Computed values

Calculations on the band of the Si-O stretch of O bonded to Hf and Si (mixed with the bend of OH bonded to Hf and Si; Hf-O stretch of O bonded to Hf and Si; one mode per cell) at the reacting site before the step O-HfCl(OH)2* + H2O → O-Hf(OH)3* + HCl (earlier: HfCl4 binds at O-H and loses Cl as HCl, then H2O replaces the grafted group's Cl with OH, releasing HCl (twice)) on α-cristobalite SiO2(101) with 4.9 single silanols per nm² (1.6 nm² cell) with PBEsol (remark: such values missed their lab check in r2SCAN+rVV10) yield a vibrational frequency in the harmonic approximation of 1016 cm^-1. With rev-vdW-DF2, we obtain for the band of the antisymmetric Hf-N stretch of N bonded to two C and Hf (mixed with the N-C stretch of CH2 bonded to C and N; rock of CH3 bonded to N; one mode per cell) at the reacting site after the step O-H* + Hf(NEtMe)4 → O-Hf(NEtMe)3* + HNEtMe on Ge(100)-(2×1) surface made up of H–Ge–Ge–OH dimers with all OH groups on one side of the row (simulation cell of 1.3 nm²) (remark: the product may have lower forms) a vibrational frequency in the harmonic approximation of 499 cm^-1. With PBEsol, we obtain for the band of the O-H stretch of OH bonded to Si (8 modes per cell) at the reacting site before the step O-H* + HfCl4 → O-HfCl3* + HCl on OH–Si(111) with one OH on every atop site (simulation cell of 1.2 nm²) (remark: an idealized termination) an intensity-weighted mean harmonic frequency of 3664 cm^-1. With PBEsol, we obtain for the band of the Al-O stretch of OH bonded to two Al and Mo (mixed with the Al-O stretch of O bonded to two Al and Mo; one mode per cell) at the reacting site after the step O-H* + O-MoF5* → (O)2MoF4* + HF (earlier: MoF6 binds at O-H and loses F as HF) on surface-hydroxylated α-Al2O3(0001) with bridge-bonded OH at an areal density of 15.3 nm⁻² (simulation cell of 1.4 nm²) (remark: such values missed their lab check in r2SCAN+rVV10; the product may have lower forms; less sure, as it couples to atoms that were held) a vibrational frequency in the harmonic approximation of 632 cm^-1.